DFT results

monoclinic Ca<sub>2</sub>InOsO<sub>6</sub> in P2<sub>1</sub>/c, monoclinic, (001) surface, O termination above 2 Ca, from the bulk band edges
functional: r2SCAN
ionization potential: 3.45 eV

orthorhombic LaY<sub>7</sub>O<sub>12</sub> in I2<sub>1</sub>2<sub>1</sub>2<sub>1</sub>, orthorhombic, (011) surface, Y termination above O, from the bulk band edges
functional: HSE06
ionization potential: 5.64 eV

monoclinic Cd<sub>2</sub>OS in Cm, monoclinic, (30-1) surface, 2 Cd termination above CdO<sub>2</sub>S<sub>2</sub>, from the bulk band edges
functional: HSE06
ionization potential: 6.22 eV

cubic HfOS in P2<sub>1</sub>3, cubic, (210) surface, O termination above OS, from the bulk band edges
functional: r2SCAN
ionization potential: 6.86 eV

monoclinic LuNiO<sub>3</sub>, (001) surface, half a layer of O termination above LuO, from the bulk band edges
functional: r2SCAN
ionization potential: 5.87 eV

K2Sn(NH2)6 in R-3, (10-11) surface, ending in H over NH2, from the bulk band edges
functional: r2SCAN
ionization potential: 4.63 eV

orthorhombic ZnScRhO<sub>4</sub> in Imma, orthorhombic, (001) surface, half a layer of Rh<sub>2</sub>O<sub>4</sub> termination above Zn, from the bulk band edges
functional: r2SCAN
ionization potential: 5.92 eV

Sr2CaWO6 in P21/c, (001) surface, ending in 2 O over CaW, from the bulk band edges
functional: r2SCAN
ionization potential: 6.12 eV